First-principles data

We ran r2SCAN+rVV10//rev-vdW-DF2 on CO2* → CO* + O* on Ir(111) precovered with 3.9 C/nm² (1.03 nm² cell) (remark: not checked against measurements; the search may have missed a lower arrangement of the layer) and found that its reaction energy (each species adsorbed separately) is -0.33 eV.